Calculated properties

- CoRhAl₂ intermetallic in No. 123, (110) surface, 6.2 Å thick: optB88-vdW density of states within about 0.2 eV of the Fermi level 0.632 states/eV per atom, spin polarisation near the Fermi level -7.03 %, largest spin moment on one atom 0.155 μB
- Al₂NP(112̄0) slab in No. 160, 3.5 Å thick: PBEsol theoretical smallest direct gap 2.805 eV
- In₂GaAlS₆ (indium gallium aluminum sulfide) in No. 146: PBE lattice constant a 6.415 Å, lattice constant c 17.19 Å, density 4.217 g/cm³, mean distance to the nearest neighbour 2.472 Å, mean distance from In to its 6 nearest neighbours 2.643 Å
- CoAuSi₂ (cobalt gold silicide) in No. 31, (100) surface, 7.0 Å thick: PBEsol (remark: doubtful: it includes the strain energy of another functional's geometry) surface energy 1.57 J/m²
- LuAl₃ intermetallic in No. 194: r2SCAN formation energy -0.43 eV per atom
- ZrN (zirconium nitride) in No. 194, (101̄0) surface, 5.5 Å thick: PBEsol work function 3.92 eV; vs lab value: ZrN (Fm-3m): work function 3.9 eV
- MgCdZnTe₃ (magnesium cadmium zinc telluride) in No. 186, (101̄0) surface, 7.7 Å thick: revPBE theoretical band gap 1.84 eV
- AgInSn intermetallic in No. 38, (010) surface, 6.9 Å thick: PBEsol (remark: doubtful) density of states within about 0.2 eV of the Fermi level 0.376 states/eV per atom